Computed values

At the HSE level, the (11-20) surface of GaAl3Sb4 (R3m) (4.4 Å film) shows an ionization potential of 5.5 eV.
At the GGA-PBE level, the (11-20) surface of LaYO3 (P3m1) (7.6 Å film) shows an ionization potential of 4.2 eV.
At the r²SCAN level, an atomically thin sheet of monoclinic ordered MoTe1.5S0.5 (Cm) (2 layers) (remark: doubtful) shows an ionization potential of 4.4 eV.
According to PBE+D3(BJ), an atomically thin sheet of hexagonal MoSSe (P63mc) (4 layers) (remark: doubtful) has an ionization potential of 3.6 eV.